Simulation summary

Mg$_3$La$_4$Ge (No. 123), (110) facet, 13.9 Å film by HSE06 (remark: doubtful: it includes the strain energy of another functional's geometry) → surface energy 0.81 J/m2
MnP-type NiGe, (010) facet, 5.1 Å film by vdW-DF-cx (remark: doubtful: it includes the strain energy of another functional's geometry) → surface energy 1.86 J/m2
PdAu3Al (C2/m), (001) surface, 18.4 Å film by SevenNet-0 (machine-learned potential) → surface energy 0.98 J/m2
Sc$_2$Ni$_6$Si (No. 12), (100) facet, 8.3 Å film by r²SCAN → surface energy 2.10 J/m2
Ti$_6$C$_2$O (No. 136), (001) facet, 13.7 Å film by HSE06 (remark: doubtful: it includes the strain energy of another functional's geometry) → surface energy 3.36 J/m2
NaSmTe2 (R-3m), (11-20) surface, 4.5 Å film by PBEsol → surface energy 0.50 J/m2
KTlSe$_2$ (No. 140), (101) facet, 13.2 Å film by LDA (remark: doubtful: it includes the strain energy of another functional's geometry) → surface energy 0.43 J/m2
Sc3Sb2S (P-3m1), (11-20) surface, 7.8 Å film by SevenNet-l3i5 (machine-learned potential) → surface energy 0.87 J/m2
CrB-type HfAl (Cmcm), (110) surface, 6.2 Å film by r²SCAN → surface energy 2.29 J/m2
V$_5$Cr (No. 194), (10$\bar{1}$0) facet, 4.3 Å film by LDA (remark: doubtful: it includes the strain energy of another functional's geometry) → surface energy 3.01 J/m2
Ca$_2$In (No. 62), (010) facet, 8.0 Å film by r²SCAN (remark: doubtful: it includes the strain energy of another functional's geometry) → surface energy 0.73 J/m2
La$_2$NiSb (No. 62), (010) facet, 11.2 Å film by r²SCAN → surface energy 1.08 J/m2
EuPdGe$_3$ (No. 107), (100) facet, 6.6 Å film by HSE06 (remark: doubtful: it includes the strain energy of another functional's geometry) → surface energy 0.79 J/m2
ScHfZr2 (Pnma), (001) surface, 6.4 Å film by PET-OMAD-S (machine-learned potential) → surface energy 1.79 J/m2
CsTl$_4$I$_5$ (No. 71), (100) facet, 9.9 Å film by r²SCAN → surface energy 0.13 J/m2
RhPtGe (No. 216), (110) facet, 4.1 Å film by HSE06 (remark: doubtful: it includes the strain energy of another functional's geometry) → surface energy 1.82 J/m2
NiTe (No. 160), (11$\bar{2}$0) facet, 15.5 Å film by r²SCAN → surface energy 0.50 J/m2
W2B3 (Imm2), (100) surface, 4.5 Å film by PBEsol → surface energy 3.88 J/m2
Be$_2$Zr (No. 191), (11$\bar{2}$0) facet, 9.5 Å film by r2SCAN+D3(BJ) → surface energy 2.87 J/m2
Ti$_5$Pd (No. 65), (100) facet, 8.7 Å film by vdW-DF-cx (remark: doubtful: it includes the strain energy of another functional's geometry) → surface energy 2.09 J/m2
Cu2SiTe3 (Imm2), (100) surface, 4.2 Å film by SevenNet-l3i5 (machine-learned potential) → surface energy 0.25 J/m2
Bi (No. 194), (11$\bar{2}$0) facet, 10.7 Å film by PBEsol+D3(BJ) (remark: doubtful: it includes the strain energy of another functional's geometry) → surface energy 0.44 J/m2 [lab value: Bi (phase not stated): mean surface energy = 0.521 J/m² (512 K, in vacuum or argon)]
L12 VCo$_3$, (311) facet, 4.2 Å film by MACE-MPA-0 (machine-learned potential) → surface energy 2.80 J/m2
Rh2Pd (P-3m1), (0001) surface, 6.6 Å film by r2SCAN+SOC → surface energy 2.46 J/m2